compound, space group, case, theory, remark, result
the gas-phase ion-pair formation e⁻ + ZrCl3(OSiH3) → ZrCl2(OSiH3)⁺ + Cl⁻ + e⁻, -, -, ωB97M-V//ωB97X-D3(BJ), not checked against measurements, thermochemical threshold at 0 K 8.69 eV
solution-phase equilibrium [Ce(OH)3(H2O)4]⁺ ⇄ [Ce(OH)4(H2O)2] + H⁺ + H2O (solvent: water), -, -, ωB97M-V/SMD//B3LYP-D4 with 12 explicit outer waters, this method missed its lab check; the method's mean absolute error on like measurements is 1.6 log units, ionisation constant pKa at 25 °C 11.6; standard reaction Gibbs energy at 25 °C 66.1 kJ mol⁻¹
"SiCl2 adsorbed on Si(100)-(2×1), with one Cl on each dimer atom", -, "coverage 0.85 per nm², reacted: SiCl3 (with Cl from the surface, on Si)", r²SCAN+rVV10, not checked against measurements; other products may be lower, reactive adsorption energy relative to the gas-phase molecule (negative = exothermic) -1.68 eV
polar Pca2₁ phase of ZrO2 with 6.25 cat.% Y and compensating vacancies on 1.56% of O sites, -, "biaxially strained (-3%) (111) film, single Zr30Y2O63 SQS, coherent polarization reversal by exchange of the polar and nonpolar spacer layers", GGA-PBEsol, not checked against measurements, polarization reversal barrier 27.6 meV per formula unit; energy difference between the reversed and initial states at fixed dopant positions 21.4 meV per formula unit; Ps along c (ΔP/2) 53.1 μC cm⁻²
"polar orthorhombic (Pca21) ZrO2 with Al on 3.12% of the cation sites, Sc on 3.12% of the cation sites and compensating vacancies on 1.56% of the O sites", -, "stress-free, one quasi-random Zr30AlScO63 cell", r²SCAN+rVV10, -, effective CN of Al 4.2; mean interatomic distance from Al to its bonded neighbors 1.863 Å; effective CN of Zr 6.6; mean interatomic distance from Zr to its bonded neighbors 2.141 Å; effective CN of Sc 6.5; mean interatomic distance from Sc to its bonded neighbors 2.141 Å
Ru, P6_3/mmc, "under equibiaxial tensile strain in the (0001) plane, relaxed along the normal", r²SCAN, -, biaxial modulus in the linear elastic regime 696 GPa
a-InGaZnO (In:Ga:Zn = 1:1:4), -, "Zn atom (bonded to 4 O; 2.90 Å from the defect) at an O vacancy holding one H (charge -1; as H on metal; the missing O was bonded to 4 Zn; nearest metals Zn at 1.1 Å, Zn at 1.6 Å, Zn at 2.2 Å, Zn at 3.2 Å and Zn at 3.3 Å)", r²SCAN, "not checked against measurements; a learned potential made the glass; metals trap two of the electrons, and in HSE06 such forms are almost never as stable as charge +1; includes a lasting rearrangement of the glass; without the cell's charged background, about 0.2 eV higher per unit of positive charge; with the core hole its sign may differ", "initial-state contribution to the Zn 1s binding energy shift from the average over Zn atoms in the defect-free film 0.10 eV; Zn 1s binding energy shift in the initial-state approximation, relative to the same atom without the defect -0.17 eV"
O⁻ production by DEA to gas-phase SbOCl2 with SbCl2 as the neutral fragment, -, -, PBE0-D3(BJ)//ωB97X-D3(BJ), not checked against measurements, thermochemical threshold at 0 K 1.57 eV